Pt2Hf2S3Se5 [P3m1, trigonal], substitutional scandium impurity at the hafnium site (site 2 of 2), substitution level 1/8 by PET-OMat-S+D3(BJ) (machine-learned potential) => energy of substitution -0.4 eV
Mn2YB2 [I4/mmm, tetragonal], substitutional gallium impurity at the boron site, substitution level 1/10 by DFT-r2SCAN => energy of substitution 0.6 eV
SrCaAg3 [Cmcm], Hf substituting for Ca, 1 in 6 by PET-OMat-S (machine-learned potential) => energy of substitution 1.6 eV
In3Ga2P4As [Cm], Hg substituting for Ga (site 2 of 2), 1 in 6 by BEEF-vdW (remark: doubtful: it includes the strain energy of another functional's geometry) => energy of substitution 1.9 eV
CoMn2Ge [F-43m, cubic], substitutional bismuth impurity at the cobalt site, substitution level 1/8 by DFT-r2SCAN (remark: doubtful: the run may have ended in a false, metastable or unconverged electronic or spin state) => energy of substitution 2.7 eV
TiHfSe2Te2 [P3m1, trigonal], substitutional arsenic impurity at the tellurium site (site 1 of 4), substitution level 1/12 by HSE06+D3(BJ) => energy of substitution 0.8 eV
Al3InPAs3 [Pmm2, orthorhombic], substitutional gallium impurity at the aluminum site (site 3 of 3), substitution level 1/12 by DFT (LDA) => energy of substitution 0.4 eV
Na4HF3 [Pm-3m, cubic], substitutional calcium impurity at the sodium site (next to 4 F and 2 H), substitution level 1/16 by DFT-PBEsol => energy of substitution 1.1 eV
BiCuSr [P6_3/mmc, hexagonal], substitutional palladium impurity at the copper site, substitution level 1/8 by vdW-DF (remark: doubtful: it includes the strain energy of another functional's geometry) => energy of substitution -0.7 eV
tetragonal silver indium diselenide, substitutional gallium impurity at the indium site, substitution level 1/10 by DFT-r2SCAN => energy of substitution 0.0 eV
Mo3Te4 [R-3, rhombohedral], substitutional bromine impurity at the tellurium site (3-fold site), substitution level 1/16 by MS-PBEl (remark: doubtful: it includes the strain energy of another functional's geometry) => energy of substitution -0.4 eV
B4PAs2Sb [Cm, monoclinic], substitutional tellurium impurity at the arsenic site (site 1 of 2), substitution level 1/12 by DFT-PBEsol => energy of substitution 2.2 eV
AlGaInAs3 [P3m1, trigonal], substitutional selenium impurity at the arsenic site (next to 1 Al and 3 Ga), substitution level 1/12 by DFT-PBEsol => energy of substitution 0.1 eV
CuRh2Ge [Fm-3m, cubic], substitutional iron impurity at the rhodium site, substitution level 1/16 by DFT-HSE06 => energy of substitution 1.1 eV
MoCu5 [P4/mmm], Au substituting for Cu (site 2 of 3), 1 in 45 by DFT-HSE06 (remark: doubtful: it includes the strain energy of another functional's geometry) => energy of substitution -0.1 eV
Ir4Si5 [P2_1/m, monoclinic], substitutional antimony impurity at the iridium site (next to 3 Ir and 7 Si), substitution level 1/16 by DFT-r2SCAN => energy of substitution 5.3 eV